Computed values

1. Si dangling bond (three O back bonds) near the SiO$_2$/Si(001) interface (model 2), 2.6 Å into the amorphous SiO2 from interface 1, total charge 0, reaction: Si-H + HF → Si-F + H2: r²SCAN+rVV10 (remark: one path at one site in one model; not checked against measurements) forward reaction barrier 1.51 eV, reverse reaction barrier 2.78 eV, reaction energy -1.28 eV
2. near-interface dangling-bond defect on a Si atom bonded to three C atoms, in SiO$_2$ on the polar (0001)/(000-1) surfaces of 4H-SiC, 0.8 Å into the 4H-SiC from interface 1, the Si face, (0001), of 4H-SiC against SiO2, total charge 0, reaction: Si• + HF → Si-F + H: HSE06 hybrid DFT (remark: one path at one site in one model; the released atom ends up bonded, not free; more than one step, with one saddle converged; not checked against measurements) forward reaction barrier 1.30 eV, reverse reaction barrier 2.89 eV
3. an O vacancy near the interface of amorphous SiO2 on amorphous InGaZnO4, 2.2 Å into the amorphous InGaZnO4 from interface 1, total charge +2, reaction: H in the O vacancy + H on a nearby anion → the vacancy + H2: r2SCAN meta-GGA (remark: one path at one site in one model; not checked against measurements) forward reaction barrier 1.16 eV, reverse reaction barrier 0.40 eV, reaction energy 0.76 eV